Relaxed structures from a DFT study of interstitial H at the As core of the perfect 60° dislocation in GaAs (F-43m)

They can include metastable forms and reference structures, such as a clean host or a free molecule. Learned potentials proposed many of the starting structures, and made any amorphous part.

The defect in the dipole's cell (As288Ga288H, charge -1), relaxed in r2SCAN:
577
Lattice="18.9511 -19.7375 -0.8986 22.6495 19.7375 0.508 0 0 16.0337" pbc="T T T"
As 24.82 -0.432 -0.231
As 23.014 -3.711 0.006
Ga 18.338 -2.877 -0.001
Ga 25.321 -2.87 0.006
Ga 23.182 -6.173 0.138
As 16.098 -3.748 0.087
As 11.146 -0.69 0.055
As 20.652 -16.863 0.2
Ga 23.034 -16.04 0.195
As 23.198 -13.572 0.229
Ga 25.56 -12.773 0.25
As 25.611 -10.283 0.227
Ga 20.929 -9.455 0.219
As 20.874 -6.995 0.161
As 27.957 -6.917 0.203
Ga 16.265 -6.192 0.226
As 30.339 -3.433 0.177
Ga 16.125 -16.032 0.262
As 16.278 -13.577 0.323
Ga 18.581 -12.74 0.261
As 18.623 -10.284 0.264
Ga 27.954 -9.431 0.272
Ga 30.298 -5.979 0.28
Ga 14.065 -9.478 0.386
As 14.006 -7.052 0.392
As 11.782 -10.288 0.51
Ga 11.611 -3.072 0.457
Ga 32.871 -2.734 0.497
Ga 9.462 -6.387 0.62
As 7.15 -7.06 0.722
As 9.431 -3.994 0.734
As 40.421 -0.436 0.657
As 33.516 -0.315 0.724
Ga 35.917 0.446 0.676
As 36.469 2.87 0.831
Ga 5.029 -3.026 0.861
As 5.352 -0.618 1.027
H 6.86 -0.519 0.984
Ga 1.18 0.445 1.039
Ga 32.137 3.962 1.007
Ga 34.442 7.041 0.959
As 9.026 2.919 1.145
As 32.131 6.354 1.062
Ga 9.346 0.526 1.193
As 29.9 3.112 1.16
Ga 29.811 10.268 1.165
Ga 11.478 3.618 1.309
As 11.377 6.109 1.264
Ga 13.706 6.986 1.343
Ga 27.563 7.072 1.25
As 13.679 9.485 1.283
As 27.518 9.492 1.262
Ga 25.286 13.528 1.34
Ga 25.453 3.738 1.412
As 18.412 6.151 1.417
As 25.316 6.184 1.356
Ga 20.715 6.975 1.41
As 20.661 9.433 1.381
Ga 16.02 10.295 1.356
Ga 22.961 10.259 1.354
As 22.991 12.709 1.381
As 16.067 12.775 1.358
Ga 18.422 13.566 1.399
As 25.39 15.966 1.417
As 16.271 2.844 1.48
As 23.216 2.858 1.509
Ga 18.573 3.687 1.504
As 18.615 16.027 1.457
Ga 20.98 16.866 1.466
As 14.426 -0.524 1.567
As 21.362 -0.443 1.75
Ga 16.676 0.396 1.668
Ga 23.619 0.418 1.733
As 28.272 -0.356 1.774
As 19.517 -3.717 2.024
Ga 21.796 -2.883 1.982
Ga 30.28 0.885 2.03
As 26.603 -3.655 2.053
Ga 14.931 -2.924 2.069
Ga 28.951 -2.763 2.118
Ga 19.54 -16.024 2.214
Ga 22.044 -12.741 2.233
As 22.095 -10.275 2.223
Ga 24.426 -9.457 2.221
As 17.418 -7.012 2.228
As 24.389 -6.982 2.157
Ga 19.699 -6.172 2.157
Ga 26.715 -6.132 2.183
As 17.205 -16.881 2.251
As 19.713 -13.565 2.256
Ga 15.179 -12.729 2.342
As 29.123 -10.298 2.299
Ga 17.482 -9.459 2.274
As 31.476 -6.876 2.315
As 15.197 -10.292 2.373
Ga 12.864 -6.267 2.415
As 12.748 -3.846 2.428
Ga 10.636 -9.524 2.538
Ga 33.853 -6.112 2.459
As 34.016 -3.633 2.506
As 10.607 -7.121 2.598
Ga 36.444 -2.858 2.57
As 36.977 -0.429 2.669
Ga 39.347 0.424 2.67
Ga 6.071 -6.22 2.756
As 6.14 -3.783 2.846
Ga 8.445 -3.097 2.775
Ga 32.57 0.719 2.767
Ga 35.461 3.784 2.856
As 35.539 6.21 2.941
As 2.245 -0.416 3.044
As 33.172 3.078 2.979
Ga 4.621 0.433 3.115
As 5.24 2.843 3.08
Ga 30.996 7.109 3.091
As 30.964 9.512 3.147
As 9.089 -0.738 3.2
Ga 7.701 3.618 3.157
Ga 28.767 3.903 3.179
As 7.779 6.111 3.158
As 28.717 6.313 3.237
As 12.699 2.731 3.337
Ga 10.156 6.921 3.252
Ga 12.495 10.34 3.27
Ga 26.393 10.3 3.284
As 26.419 12.736 3.328
As 26.602 2.912 3.421
As 14.896 6.134 3.371
As 21.888 6.157 3.419
Ga 17.221 6.973 3.41
Ga 24.166 7.002 3.366
As 17.185 9.448 3.369
As 24.112 9.452 3.351
Ga 19.51 10.265 3.387
As 19.564 12.73 3.402
Ga 21.887 13.561 3.4
Ga 13.142 0.251 3.467
As 19.776 2.857 3.531
Ga 15.017 3.649 3.45
Ga 22.05 3.7 3.5
As 22.073 16.021 3.465
Ga 24.399 16.883 3.451
As 17.893 -0.444 3.72
Ga 20.159 0.41 3.713
Ga 27.046 0.494 3.728
As 24.819 -0.432 3.777
As 23.013 -3.711 4.015
Ga 18.334 -2.879 4.006
Ga 25.32 -2.87 4.015
Ga 23.181 -6.174 4.146
As 16.094 -3.748 4.095
As 20.657 -16.863 4.205
Ga 23.044 -16.038 4.197
As 23.199 -13.57 4.233
As 25.61 -10.278 4.235
Ga 20.929 -9.456 4.226
As 20.873 -6.995 4.168
As 27.956 -6.914 4.214
Ga 16.265 -6.192 4.232
As 30.339 -3.432 4.187
Ga 16.125 -16.031 4.269
As 16.278 -13.577 4.331
Ga 25.561 -12.768 4.258
Ga 18.581 -12.74 4.269
As 18.623 -10.284 4.272
Ga 27.953 -9.427 4.285
Ga 30.298 -5.978 4.29
Ga 14.066 -9.48 4.394
As 14.008 -7.056 4.402
As 11.783 -10.289 4.518
Ga 11.648 -3.04 4.466
Ga 32.871 -2.735 4.506
As 11.17 -0.67 4.478
Ga 9.463 -6.37 4.629
As 7.156 -7.059 4.735
As 9.456 -3.981 4.746
As 40.417 -0.434 4.667
As 33.515 -0.316 4.732
Ga 35.917 0.446 4.684
As 36.468 2.87 4.839
Ga 5.153 -2.873 4.884
Ga 32.137 3.962 5.016
Ga 34.443 7.04 4.967
As 5.717 -0.457 5.082
Ga 1.177 0.444 5.055
Ga 8.12 0.386 5.123
As 32.132 6.354 5.07
As 8.847 2.765 5.17
As 29.9 3.113 5.168
Ga 29.812 10.27 5.174
Ga 11.39 3.478 5.307
As 11.328 6.019 5.271
Ga 27.563 7.072 5.259
As 13.662 9.455 5.292
As 27.52 9.492 5.272
Ga 25.322 13.582 5.349
Ga 25.454 3.738 5.421
As 18.415 6.154 5.427
As 25.316 6.184 5.365
Ga 13.665 6.939 5.351
Ga 20.72 6.982 5.419
As 20.671 9.443 5.39
Ga 16.005 10.279 5.365
Ga 22.973 10.278 5.363
As 23.021 12.735 5.39
As 16.06 12.764 5.367
Ga 18.416 13.561 5.41
As 25.488 16.034 5.428
As 16.27 2.84 5.491
As 23.217 2.858 5.518
Ga 18.571 3.689 5.513
As 18.611 16.024 5.468
Ga 20.975 16.866 5.48
As 14.454 -0.534 5.57
Ga 16.685 0.393 5.685
Ga 23.618 0.417 5.74
As 21.36 -0.443 5.757
As 28.272 -0.355 5.781
As 19.515 -3.718 6.032
Ga 21.794 -2.883 5.991
Ga 30.279 0.886 6.04
As 26.602 -3.654 6.061
Ga 14.932 -2.925 6.087
Ga 28.95 -2.762 6.127
Ga 19.542 -16.023 6.22
Ga 22.044 -12.742 6.241
As 22.094 -10.275 6.231
Ga 24.424 -9.456 6.23
As 17.417 -7.011 6.237
As 24.388 -6.981 6.166
Ga 19.698 -6.173 6.166
Ga 26.713 -6.131 6.193
As 17.206 -16.88 6.258
As 19.713 -13.564 6.264
As 29.121 -10.311 6.305
Ga 17.482 -9.459 6.283
As 31.474 -6.882 6.322
Ga 15.18 -12.728 6.351
As 15.197 -10.292 6.384
Ga 12.871 -6.275 6.431
As 12.756 -3.864 6.436
Ga 10.636 -9.522 6.545
Ga 33.85 -6.115 6.467
As 34.013 -3.636 6.515
As 10.609 -7.121 6.604
Ga 36.44 -2.859 6.578
As 36.973 -0.429 6.678
Ga 39.343 0.425 6.679
Ga 6.066 -6.215 6.763
Ga 8.448 -3.093 6.8
Ga 32.57 0.719 6.775
As 6.15 -3.783 6.861
Ga 35.463 3.785 6.865
As 35.54 6.211 6.95
As 2.264 -0.417 7.043
As 33.173 3.078 6.987
As 9.046 -0.729 7.11
Ga 4.638 0.435 7.075
As 5.208 2.858 7.107
Ga 30.996 7.109 7.099
Ga 7.648 3.634 7.161
Ga 28.768 3.903 7.188
As 7.765 6.119 7.173
As 28.718 6.312 7.246
As 30.965 9.512 7.155
As 12.686 2.71 7.341
Ga 10.145 6.903 7.254
Ga 12.49 10.331 7.276
Ga 26.392 10.303 7.291
As 26.419 12.739 7.337
As 26.603 2.911 7.429
As 14.887 6.127 7.377
As 21.888 6.158 7.427
Ga 17.214 6.97 7.416
Ga 24.166 7.004 7.374
As 17.183 9.445 7.376
As 24.113 9.454 7.359
Ga 19.509 10.265 7.394
As 19.567 12.73 7.408
Ga 21.893 13.565 7.404
Ga 24.417 16.889 7.447
Ga 13.15 0.24 7.456
As 19.776 2.857 7.538
Ga 15.002 3.644 7.452
Ga 22.05 3.702 7.508
As 22.087 16.023 7.467
As 17.902 -0.445 7.733
Ga 20.163 0.41 7.725
Ga 27.046 0.493 7.736
As 24.819 -0.432 7.785
As 23.012 -3.712 8.024
Ga 18.335 -2.88 8.018
Ga 25.319 -2.87 8.023
As 16.096 -3.75 8.11
As 20.646 -16.863 8.217
Ga 23.022 -16.029 8.216
As 23.193 -13.564 8.248
As 25.607 -10.276 8.246
Ga 20.929 -9.457 8.236
As 20.872 -6.996 8.178
As 27.955 -6.919 8.221
Ga 16.265 -6.191 8.243
Ga 23.18 -6.175 8.156
As 30.338 -3.435 8.194
Ga 16.128 -16.03 8.278
As 16.279 -13.575 8.341
Ga 25.554 -12.763 8.272
Ga 18.583 -12.739 8.279
As 18.622 -10.283 8.282
Ga 27.952 -9.433 8.29
Ga 30.297 -5.981 8.297
Ga 14.067 -9.482 8.407
As 14.01 -7.06 8.418
Ga 11.638 -3.013 8.45
As 11.135 -0.639 8.416
As 11.782 -10.287 8.527
Ga 32.868 -2.735 8.514
Ga 9.468 -6.373 8.636
As 7.158 -7.056 8.739
As 40.421 -0.435 8.669
As 33.513 -0.316 8.74
Ga 35.912 0.448 8.691
As 9.465 -3.989 8.757
As 36.471 2.871 8.847
Ga 5.151 -2.863 8.888
Ga 32.138 3.96 9.024
Ga 34.443 7.042 8.976
As 5.695 -0.448 9.075
Ga 8.113 0.339 9.078
Ga 1.185 0.442 9.051
As 32.132 6.352 9.078
As 8.824 2.742 9.154
As 29.901 3.11 9.176
Ga 29.812 10.273 9.181
Ga 11.364 3.461 9.301
As 11.322 6.008 9.275
Ga 27.564 7.074 9.267
As 13.66 9.45 9.298
As 27.521 9.494 9.279
Ga 25.455 3.739 9.429
As 18.413 6.152 9.433
As 25.317 6.185 9.372
Ga 13.658 6.932 9.356
Ga 20.717 6.982 9.426
As 20.67 9.443 9.397
Ga 16.003 10.276 9.372
Ga 22.972 10.279 9.371
As 23.02 12.736 9.397
As 16.06 12.761 9.374
Ga 18.417 13.56 9.415
Ga 25.321 13.585 9.357
As 25.489 16.037 9.433
As 16.265 2.839 9.494
As 23.218 2.858 9.525
Ga 18.567 3.688 9.518
As 18.614 16.023 9.472
Ga 20.981 16.866 9.48
As 14.448 -0.537 9.576
Ga 16.68 0.392 9.69
Ga 23.621 0.418 9.749
As 21.365 -0.442 9.767
As 28.272 -0.357 9.79
As 19.516 -3.717 10.043
Ga 21.795 -2.883 10
As 26.602 -3.655 10.069
Ga 14.925 -2.922 10.097
Ga 28.95 -2.764 10.134
Ga 30.28 0.883 10.05
Ga 19.541 -16.024 10.233
As 22.094 -10.276 10.244
Ga 24.424 -9.457 10.242
As 17.416 -7.008 10.249
As 24.388 -6.982 10.176
Ga 19.698 -6.172 10.175
Ga 26.714 -6.132 10.199
As 17.205 -16.881 10.269
As 19.713 -13.565 10.276
Ga 22.044 -12.742 10.256
As 29.121 -10.314 10.312
Ga 17.481 -9.456 10.293
As 31.474 -6.883 10.329
Ga 15.18 -12.728 10.362
As 15.197 -10.292 10.396
Ga 12.863 -6.259 10.435
As 12.74 -3.845 10.435
Ga 33.85 -6.116 10.473
As 34.013 -3.637 10.521
Ga 10.636 -9.521 10.555
As 10.607 -7.12 10.616
Ga 36.44 -2.86 10.582
As 36.971 -0.43 10.683
Ga 39.34 0.424 10.679
Ga 6.064 -6.218 10.765
Ga 8.443 -3.098 10.797
Ga 32.57 0.719 10.786
As 6.145 -3.787 10.863
Ga 35.463 3.785 10.873
As 2.25 -0.419 11.05
As 33.173 3.079 10.996
As 35.54 6.211 10.958
As 9.034 -0.734 11.088
Ga 4.622 0.431 11.067
As 5.205 2.852 11.114
Ga 7.649 3.621 11.149
Ga 30.997 7.108 11.106
Ga 28.768 3.902 11.195
As 7.765 6.109 11.179
As 30.965 9.51 11.16
As 12.686 2.716 11.338
As 28.718 6.311 11.253
Ga 10.143 6.899 11.257
Ga 12.489 10.33 11.282
Ga 26.391 10.301 11.298
As 26.417 12.737 11.343
As 26.602 2.911 11.437
As 14.887 6.128 11.383
As 21.889 6.158 11.433
Ga 17.215 6.97 11.423
Ga 24.166 7.003 11.38
As 17.182 9.445 11.384
As 24.112 9.453 11.366
Ga 19.509 10.265 11.401
As 19.565 12.729 11.416
Ga 21.89 13.563 11.41
Ga 24.409 16.887 11.448
Ga 13.139 0.25 11.45
As 19.778 2.857 11.543
Ga 15.003 3.647 11.455
Ga 22.051 3.701 11.514
As 22.081 16.021 11.473
As 17.904 -0.444 11.736
Ga 20.166 0.411 11.732
Ga 27.046 0.493 11.745
As 24.819 -0.432 11.795
As 23.014 -3.711 12.032
Ga 18.333 -2.878 12.026
Ga 25.32 -2.87 12.032
As 16.09 -3.742 12.122
As 20.652 -16.867 12.229
Ga 23.04 -16.039 12.232
Ga 20.928 -9.456 12.245
As 20.873 -6.995 12.187
As 27.956 -6.918 12.228
Ga 23.181 -6.173 12.164
As 30.338 -3.434 12.202
Ga 16.125 -16.033 12.287
As 16.278 -13.578 12.35
As 23.197 -13.572 12.261
Ga 25.562 -12.775 12.282
Ga 18.581 -12.739 12.287
As 18.623 -10.283 12.291
As 25.611 -10.284 12.256
Ga 27.953 -9.432 12.295
Ga 16.262 -6.185 12.254
Ga 30.298 -5.98 12.304
Ga 14.065 -9.474 12.415
As 14.005 -7.048 12.423
As 11.115 -0.624 12.397
As 11.783 -10.287 12.536
Ga 11.623 -2.998 12.453
Ga 32.871 -2.736 12.521
Ga 9.462 -6.369 12.646
As 7.155 -7.064 12.741
As 40.406 -0.436 12.674
As 33.516 -0.317 12.749
Ga 35.917 0.445 12.7
As 9.45 -3.982 12.768
Ga 5.134 -2.88 12.886
As 36.468 2.87 12.856
Ga 1.16 0.442 13.049
Ga 32.137 3.963 13.033
Ga 34.443 7.041 12.984
As 5.684 -0.467 13.058
Ga 8.101 0.326 13.056
As 8.84 2.722 13.138
As 32.132 6.355 13.087
As 29.9 3.112 13.185
Ga 29.813 10.266 13.186
Ga 11.371 3.468 13.298
As 11.327 6.013 13.282
Ga 27.563 7.07 13.273
As 13.662 9.454 13.305
As 27.52 9.489 13.285
Ga 25.454 3.737 13.437
As 18.417 6.155 13.438
As 25.316 6.183 13.38
Ga 13.664 6.938 13.363
Ga 20.72 6.982 13.433
As 20.67 9.442 13.404
Ga 16.005 10.278 13.379
Ga 22.971 10.276 13.378
As 23.015 12.732 13.404
As 16.059 12.763 13.381
Ga 18.415 13.56 13.422
Ga 25.315 13.576 13.363
As 25.474 16.028 13.436
As 16.275 2.843 13.495
As 23.217 2.857 13.533
Ga 18.575 3.691 13.523
As 18.608 16.023 13.479
Ga 20.972 16.864 13.484
As 14.446 -0.52 13.58
Ga 16.688 0.395 13.691
As 21.362 -0.442 13.777
As 28.273 -0.356 13.798
Ga 23.62 0.417 13.758
As 19.517 -3.717 14.049
Ga 21.796 -2.883 14.008
As 26.603 -3.655 14.077
Ga 14.925 -2.909 14.112
Ga 28.951 -2.763 14.142
Ga 30.28 0.885 14.056
Ga 19.539 -16.025 14.239
Ga 24.425 -9.457 14.248
As 24.389 -6.982 14.183
Ga 19.698 -6.172 14.183
Ga 26.715 -6.132 14.208
As 17.204 -16.882 14.278
As 19.712 -13.566 14.283
Ga 22.043 -12.741 14.262
As 22.095 -10.275 14.251
As 29.123 -10.305 14.319
Ga 17.482 -9.458 14.3
As 17.417 -7.01 14.254
As 31.476 -6.878 14.338
Ga 15.179 -12.728 14.368
As 15.197 -10.292 14.401
Ga 12.861 -6.251 14.444
As 12.735 -3.827 14.441
Ga 33.853 -6.113 14.482
As 34.015 -3.634 14.531
Ga 10.636 -9.522 14.563
As 10.607 -7.119 14.621
Ga 36.443 -2.859 14.594
As 36.975 -0.43 14.695
Ga 39.346 0.423 14.695
Ga 6.055 -6.246 14.767
Ga 8.402 -3.124 14.807
Ga 32.571 0.719 14.793
As 6.108 -3.82 14.866
Ga 35.462 3.784 14.882
As 2.22 -0.42 15.045
Ga 4.58 0.43 15.011
As 33.172 3.078 15.004
As 35.539 6.21 14.966
As 8.849 -0.729 15.131
As 5.233 2.831 15.134
Ga 7.695 3.595 15.138
Ga 30.996 7.111 15.116
Ga 28.767 3.904 15.205
As 7.78 6.094 15.193
As 30.964 9.514 15.17
As 28.717 6.314 15.262
Ga 10.155 6.913 15.261
Ga 12.495 10.337 15.289
Ga 26.386 10.289 15.304
As 26.405 12.722 15.35
As 12.71 2.782 15.361
As 26.602 2.912 15.446
As 14.902 6.147 15.391
As 21.886 6.155 15.443
Ga 17.227 6.978 15.429
Ga 24.164 6.998 15.389
As 24.107 9.446 15.374
As 17.187 9.452 15.392
Ga 19.512 10.266 15.409
As 19.563 12.73 15.423
Ga 21.886 13.56 15.417
Ga 24.393 16.879 15.448
Ga 13.255 0.364 15.486
Ga 15.041 3.669 15.462
Ga 22.049 3.699 15.523
As 22.068 16.019 15.478
As 19.775 2.857 15.553
As 17.896 -0.444 15.746
Ga 20.161 0.411 15.742
Ga 27.047 0.494 15.753
